Simulation summary

BaAgW2O8 (P-1) by r²SCAN shifted to the HSE06 gap → refractive index at long wavelengths 2.35, electronic permittivity 5.50, birefringence at long wavelengths 0.837, birefringence at 589 nm 0.434, onset of direct absorption at 1 per μm 1.91 eV, theoretical onset above band gap 0.27 eV
SrTe2O5 (P21/c) by r²SCAN shifted to the HSE06 gap → refractive index at long wavelengths 1.86, electronic permittivity 3.46, refractive index at 589 nm 1.90, birefringence at long wavelengths 0.112, birefringence at 589 nm 0.125, Abbe number 28
AgCuAsO4 (I-4) by r²SCAN shifted to the HSE06 gap → refractive index at long wavelengths 2.05, electronic permittivity 4.22, refractive index at 589 nm 2.23, birefringence at long wavelengths 0.228, birefringence at 589 nm 0.356, Abbe number 5.0
Ra3CaPb2O6 (P-3m1) by r²SCAN shifted to the HSE06 gap → refractive index at long wavelengths 2.12, electronic permittivity 4.48, refractive index at 589 nm 2.21, birefringence at long wavelengths 0.012, birefringence at 589 nm 0.008, Abbe number 15
Li6Sr3Ta2O11 (Pmma) by r²SCAN shifted to the HSE06 gap → refractive index at long wavelengths 1.85, electronic permittivity 3.43, refractive index at 589 nm 1.88, birefringence at long wavelengths 0.025, birefringence at 589 nm 0.027, Abbe number 44
YZnInSe3 (Cmcm) by r²SCAN+rVV10 shifted to the HSE06 gap → refractive index at long wavelengths 2.79, electronic permittivity 7.79, refractive index at 589 nm 3.12, birefringence at long wavelengths 0.058, birefringence at 589 nm 0.134, onset of direct absorption at 1 per μm 2.38 eV
CaPb2I6 (R-3m) by r²SCAN+rVV10 shifted to the HSE06 gap → refractive index at long wavelengths 2.31, electronic permittivity 5.31, refractive index at 589 nm 2.46, birefringence at long wavelengths 0.029, birefringence at 589 nm 0.043, Abbe number 11
Fr2LiCrF6 (P-3m1) by r²SCAN+U shifted to the HSE06 gap → refractive index at long wavelengths 1.54, electronic permittivity 2.36, refractive index at 589 nm 1.55, birefringence at long wavelengths 0.011, birefringence at 589 nm 0.012, Abbe number 81
K2TlPaSe4 (P2/m) by r²SCAN+rVV10 shifted to the HSE06 gap → refractive index at long wavelengths 2.42, electronic permittivity 5.83, refractive index at 589 nm 2.69, birefringence at long wavelengths 0.357, birefringence at 589 nm 0.570, onset of direct absorption at 1 per μm 2.30 eV
Cu4(PO4)3 (P-1) by r²SCAN shifted to the HSE06 gap → refractive index at long wavelengths 2.23, electronic permittivity 4.98, refractive index at 589 nm 2.11, birefringence at long wavelengths 0.607, birefringence at 589 nm 0.659, onset of direct absorption at 1 per μm 1.52 eV
LiCeCl5 (C2/c) by r²SCAN+rVV10 shifted to the HSE06 gap → refractive index at long wavelengths 1.83, electronic permittivity 3.36, refractive index at 589 nm 1.94, birefringence at long wavelengths 0.092, birefringence at 589 nm 0.117, Abbe number 8.3
ZrP2S7 (Fddd) by r²SCAN+rVV10 shifted to the HSE06 gap → refractive index at long wavelengths 2.42, electronic permittivity 5.85, refractive index at 589 nm 2.58, birefringence at long wavelengths 0.185, birefringence at 589 nm 0.232, onset of direct absorption at 1 per μm 2.62 eV
K2AgPu3O12 (C2/m) by r²SCAN shifted to the HSE06 gap → refractive index at long wavelengths 2.29, electronic permittivity 5.25, refractive index at 589 nm 2.61, birefringence at long wavelengths 0.141, birefringence at 589 nm 0.420, onset of direct absorption at 1 per μm 2.12 eV
LiHAt (C2/m) by r²SCAN shifted to the HSE06 gap + spin-orbit coupling → refractive index at long wavelengths 1.85, electronic permittivity 3.44, refractive index at 589 nm 1.92, birefringence at long wavelengths 0.052, birefringence at 589 nm 0.061, Abbe number 18
potassium hexafluorotantalate(V) (P42/mcm) by r²SCAN shifted to the HSE06 gap → refractive index at long wavelengths 1.45, electronic permittivity 2.10, refractive index at 589 nm 1.46, birefringence at long wavelengths 0.003, birefringence at 589 nm 0.003, Abbe number 72
LaAu(CO3)2 (C2/c) by r²SCAN shifted to the HSE06 gap → refractive index at long wavelengths 1.80, electronic permittivity 3.23, refractive index at 589 nm 1.83, birefringence at long wavelengths 0.100, birefringence at 589 nm 0.106, Abbe number 39
MgZnNI (Pnma) by r²SCAN shifted to the HSE06 gap → refractive index at long wavelengths 2.19, electronic permittivity 4.79, refractive index at 589 nm 2.27, birefringence at long wavelengths 0.169, birefringence at 589 nm 0.189, Abbe number 19
CaPa2Se6 (C2/m) by r²SCAN+rVV10 shifted to the HSE06 gap → refractive index at long wavelengths 2.53, electronic permittivity 6.41, refractive index at 589 nm 2.91, birefringence at long wavelengths 0.204, birefringence at 589 nm 0.341, onset of direct absorption at 1 per μm 2.40 eV
FrAg2AuS2 (C2/m) by r²SCAN+rVV10 shifted to the HSE06 gap → refractive index at long wavelengths 2.30, electronic permittivity 5.30, refractive index at 589 nm 2.46, birefringence at long wavelengths 0.224, birefringence at 589 nm 0.320, Abbe number 9.5
CsBr4 (P21/c) by r²SCAN+rVV10 shifted to the HSE06 gap → refractive index at long wavelengths 2.18, electronic permittivity 4.74, refractive index at 589 nm 2.39, birefringence at long wavelengths 0.736, birefringence at 589 nm 0.990, Abbe number 6.1
gallium monophosphide by r²SCAN shifted to the HSE06 gap → refractive index at long wavelengths 2.97, electronic permittivity 8.84, refractive index at 589 nm 3.24, onset of direct absorption at 1 per μm 2.84 eV, theoretical onset above band gap 0.58 eV, onset of direct absorption at 10 per μm 3.56 eV [measured: refractive index 3.31, electronic permittivity 9.08]
KSrBiCl6 (P-31c) by r²SCAN shifted to the HSE06 gap + spin-orbit coupling → refractive index at long wavelengths 1.80, electronic permittivity 3.24, refractive index at 589 nm 1.86, birefringence at long wavelengths 0.031, birefringence at 589 nm 0.034, Abbe number 17
KZnScS3 (Cmcm) by r²SCAN shifted to the HSE06 gap → refractive index at long wavelengths 2.24, electronic permittivity 5.02, refractive index at 589 nm 2.36, birefringence at long wavelengths 0.148, birefringence at 589 nm 0.194, Abbe number 13
C6H9FO4 (P212121) by r²SCAN+rVV10 shifted to the HSE06 gap → refractive index at long wavelengths 1.56, electronic permittivity 2.42, refractive index at 589 nm 1.57, birefringence at long wavelengths 0.051, birefringence at 589 nm 0.053, Abbe number 70